Computed values

According to DFT-PBEsol, ordered WTiGe0.5Si3.5 (space group P4mm) has a room-temperature resistivity of 18.1 uOhm cm.